Calculated properties

Task: estimate the SOGGA result for a (110)-oriented tetragonal Fe4 Ga1 Ti3 surface (P4/mmm) (6.2 Å film) (remark: doubtful).
Answer: density of states within about 0.2 eV of the Fermi level 1.066 states/eV per atom, spin polarisation near the Fermi level -59.03 % and largest spin moment on one atom 1.520 μB

Q: What does optB88-vdW give for a substitutional Se impurity at the Al site (SeAl) in 3R-copper aluminum dioxide (1 in 7) (remark: doubtful: it includes the strain energy of another functional's geometry)?
A: The substitution energy is 9.77 eV.

Task: estimate the PET-MAD-S 1.6 (machine-learned potential) result for orthorhombic Al1 Mo5 Nb6 (Immm).
Answer: bulk modulus 156 GPa

Task: estimate the r²SCAN result for a (001)-oriented FeB-type lanthanum monosilicide surface (12.0 Å film).
Answer: mean distance to the nearest neighbour 2.779 Å, distance between the film's outermost nuclei 10.49 Å and shortest distance between two atoms 2.471 Å

Task: estimate the optB88-vdW result for a neutral In-on-Pd antisite (InPd) in tetragonal Cu2 In2 Pd1 Pt1 Zr2 (P-4m2) (32-atom cell, from the pure elements) (remark: doubtful: it includes the strain energy of another functional's geometry).
Answer: formation energy 2.26 eV

Task: estimate the r²SCAN result for a neutral Sn vacancy (VSn) (site 2 of 4) in trigonal S3 Se2 Sn4 Te3 (P3m1) (36-atom cell).
Answer: density of states within about 0.4 eV of the Fermi level 0.165 states/eV per atom

Q: What does r²SCAN give for O substituting for F (site 1 of 3) in ZnVF5 (C2/c) (5% O)?
A: The net spin moment of the cell is 7 μB and the largest spin moment on one atom is 1.626 μB.

Task: estimate the GGA-PBEsol result for monoclinic Pb4 S3 Se2 Sn4 Te3 (Pm).
Answer: volume 29.0 Å³/atom